First-principles data

| crystal | symmetry | functional | lowest optical phonon frequency at Γ (imaginary shown as negative) [cm^-1] |
|---|---|---|---|
| CuAgIn2S2Se2 | P1 | DFT-r2SCAN | 43.01 |